Calculated properties

PBEsol gives a Mg2La3In(101) slab (space group P4/mmm) (14.8 Å thick film) a surface energy per unit area of 0.94 J m⁻².

r²SCAN+D4 gives a CaMg2Zn9(100) slab (space group C2/m) (12.7 Å thick film) a surface energy per unit area of 1.12 J m⁻².

r²SCAN gives the (010) surface of HfZrN2 (space group Pmmn) (6.8 Å film) a surface energy per unit area of 1.63 J m⁻².

PET-OMat-S (machine-learned potential) predicts that a Ti4RuCoCu2(110) slab (space group P4mm) (4.3 Å thick film) has a surface energy per unit area of 1.71 J m⁻².

OFR2 gives a Ti3MoN2(100) slab (space group C2/m) (8.5 Å thick film) (remark: doubtful: it includes the strain energy of another functional's geometry) a surface energy per unit area of 1.81 J m⁻².

AM05 predicts that a trirutile zinc tantalate(001) slab (9.2 Å thick film) has a surface energy per unit area of 1.84 J m⁻².

PET-OMat-S (machine-learned potential) predicts that an Y6In2N(111) slab (space group Fm-3m) (16.6 Å thick film) has a surface energy per unit area of 0.88 J m⁻².

HSE06 predicts that a ZrTiSn(10-10) slab (space group P-62m) (12.9 Å thick film) (remark: doubtful: it includes the strain energy of another functional's geometry) has a surface energy per unit area of 2.07 J m⁻².